Simulation summary

When the (11-20) surface plane of 2H-gallium(III) antimonide (6.5 Å thick film) is calculated with GGA-PBEsol, the mean distance to the nearest neighbour is 2.636 Å, the distance between the film's outermost nuclei is 4.795 Å and the shortest distance between two atoms is 2.619 Å.
We ran GGA-PBEsol on the neutral N vacancy (site 2 of 6) in ordered Sc0.5In0.5N [Pmm2] (24-atom supercell, elemental reference states) and found that its formation energy is 3.01 eV.
We ran GGA-PBE on the (0001) surface plane of Rb3Bi [P63/mmc] (17.4 Å thick film) (remark: doubtful: the gap is so narrow that the bands may be crossed or inverted) and found that its calculated smallest direct gap is 0.149 eV.
When TiSi3C4 [P3m1] is calculated with PET-OMAD-S (machine-learned potential), the volume is 11.0 Å³/atom.
When the (110) surface plane of rock-salt strontium monotelluride [Fm-3m] (9.5 Å thick film) is calculated with RPBE, the ionization potential is 4.19 eV.
When substitutional vanadium on the W site (next to 1 Ge and 9 Si) in W3GeSi5 [Fmm2] (1 out of 9) is calculated with GGA-PBEsol, the substitution energy is -0.38 eV.
We ran PBEsol+D3(BJ) on Cs2LiInCl6 [R-3m] and found that its calculated band gap is 3.27 eV.
We ran GGA-PBEsol on the (001) surface plane of Hg2P3Cl [C2/c] (11.2 Å thick film) and found that its mean distance to the nearest neighbour is 2.399 Å, its distance between the film's outermost nuclei is 10.36 Å and its shortest distance between two atoms is 2.135 Å.